Calculated properties

Calculations on gaseous Ir(Me-amd)(C2H4) (name: (N,N'-dimethylacetamidinato)(ethylene)iridium) with ωB97M-V//ωB97X-D3(BJ) yield a weight of Ir-centered 5d orbitals in the vertical-ionization hole orbital of 74 %, a weight of N-centered 2p orbitals in the vertical-ionization hole orbital of 19 % and an rms radius of the orbital vacated by ionization without geometry relaxation of 1.5 angstrom.
With ωB97M-V//ωB97X-D3(BJ), we obtain for gaseous IrCp(NMe3) (name: (cyclopentadienyl)(trimethylamine)iridium) a weight of Ir-centered 5d orbitals in the vertical-ionization hole orbital of 38 %, a weight of C-centered 2p orbitals in the vertical-ionization hole orbital of 29 %, a weight of Ir-centered 6s orbitals in the vertical-ionization hole orbital of 25 %, a portion of the vertically ionised orbital falling outside the shells occupied in the free atoms of 6 % and an rms radius of the orbital vacated by ionization without geometry relaxation of 1.9 angstrom.